Calculated properties

Within SevenNet-l3i5 (machine-learned potential), CsNaCd2Sb2 (space group P-3m1) is found to have a bulk modulus of 18 GPa.
Within PBEsol+SOC, BaRaSe₂ (space group P4/mmm) (1 + 1 superlattice) is found to have a bulk modulus of 39 GPa.
FeAu3 (space group I4/mmm) was studied in PBEsol, where its bulk modulus equals 172 GPa.
HfZn₃ (space group Pm3̄m) was studied in HISS, where its bulk modulus equals 107 GPa.
Ru₃AgNi₂ (space group P3m1) was studied in PET-OMat-S (machine-learned potential), where its bulk modulus equals 201 GPa.
CoAlSi (space group F4̄3m) was studied in LDA, where its bulk modulus equals 163 GPa.
Ti2CuSn (space group P4/mmm) was studied in HSE12s, where its bulk modulus equals 119 GPa.
Within SevenNet-0 (machine-learned potential), Cu₅Pb (space group R32) is found to have a bulk modulus of 104 GPa.
Mg₂Hg₂TeSe₃ (space group Cm) was studied in SevenNet-0 (machine-learned potential), where its bulk modulus equals 40 GPa.
Li2SnGeSe3S (space group Cm) was studied in PBEsol, where its bulk modulus equals 27 GPa.
InGa₃AlSb₅ (space group R3m) was studied in PBEsol, where its bulk modulus equals 49 GPa.
Within PBEsol, AlGa₃GeAs₂Se (space group Cm) is found to have a bulk modulus of 63 GPa.